* Si(100)-(2×1):H,OH (one OH and one H per dimer, every OH on the same side of the row) after substituting Cl for 0.8 OH per nm², surface area of 1.18 nm² per cell: HSE06//r2SCAN+rVV10 (remark: r2SCAN+rVV10 missed its lab check on level shifts) valence-band maximum (VBM) of the upper half-slab on the absolute vacuum scale -5.57 eV, E_CBM − E_vac for the slab's top half -3.80 eV
* initially bare AlN(10-10), after replacing 3.2 N per nm² by 3 Br each, 0.93 nm² cell: r2SCAN+rVV10 (remark: a rebuilt layer, which a real surface needn't reach) valence-band maximum (VBM) of the upper half-slab on the absolute vacuum scale -6.52 eV, E_CBM − E_vac for the slab's top half -2.80 eV
* initially bare Si0.5Ge0.5(100), with buckled dimers (p(2×2)), after adsorbing 4.9 Br per nm², surface area of 1.23 nm² per cell: r2SCAN+rVV10 (remark: one random arrangement of the alloy; this method missed its lab check on level shifts) valence-band maximum (VBM) of the upper half-slab on the absolute vacuum scale -5.91 eV, E_CBM − E_vac for the slab's top half -5.27 eV
* hydroxylated β-Ga2O3(010) (terminal OH: 5.8 nm⁻², bridging OH: 5.8 nm⁻²) after 5.8 OH → Br substitutions per nm², surface area of 1.37 nm² per cell: HSE06//r2SCAN+rVV10 valence-band maximum (VBM) of the upper half-slab on the absolute vacuum scale -7.57 eV, E_CBM − E_vac for the slab's top half -4.19 eV
* a rearranged form of amorphous Al2O3 with OH, after adsorbing 1.8 HF per nm², 1.11 nm² cell: HSE06//r2SCAN+rVV10 (remark: a rebuilt layer, which a real surface needn't reach; one patch of a glass that a learned potential made) valence-band maximum (VBM) of the upper half-slab on the absolute vacuum scale -6.70 eV, E_CBM − E_vac for the slab's top half -1.48 eV
* F-containing a-HfO2 with 0.8 HF/nm² adsorbed (rearranged structure), surface area of 1.20 nm² per cell: r2SCAN+rVV10 (remark: one patch of a glass that a learned potential made) valence-band maximum (VBM) of the upper half-slab on the absolute vacuum scale -7.43 eV, E_CBM − E_vac for the slab's top half -3.13 eV
* rearranged, initially bare β-Si3N4(0001) with 4.0 N/nm² each replaced by 3 Cl, surface area of 1.50 nm² per cell: r2SCAN+rVV10 (remark: a rebuilt layer, which a real surface needn't reach) valence-band maximum (VBM) of the upper half-slab on the absolute vacuum scale -7.39 eV, E_CBM − E_vac for the slab's top half -3.45 eV
* (0001)-oriented α-quartz SiO2 with 2 F in place of each of 4.9 O atoms per nm² of its originally bare, siloxane-bridged surface, surface area of 1.44 nm² per cell: r2SCAN+rVV10 (remark: a rebuilt layer, which a real surface needn't reach) valence-band maximum (VBM) of the upper half-slab on the absolute vacuum scale -9.56 eV, E_CBM − E_vac for the slab's top half -2.04 eV
* F-covered InP(110) at a coverage of 16.3 F atoms/nm², starting from the clean surface, surface area of 1.47 nm² per cell: HSE06//r2SCAN+rVV10 (remark: a rebuilt layer, which a real surface needn't reach; r2SCAN+rVV10 missed its lab check on level shifts) valence-band maximum (VBM) of the upper half-slab on the absolute vacuum scale -6.63 eV, E_CBM − E_vac for the slab's top half -4.39 eV